DFT (r2SCAN) gives Ga2AuPt (#12) a stiffness coefficient c11 of 132 GPa, a stiffness coefficient c12 of 121 GPa, a stiffness coefficient c13 of 80.6 GPa, a stiffness coefficient c22 of 126 GPa, a stiffness coefficient c23 of 80.2 GPa and a stiffness coefficient c33 of 319 GPa.